Calculated properties

According to r2SCAN, SrLaAgBr6 in P-6 has a formation energy per atom of -1.9 eV atom⁻¹.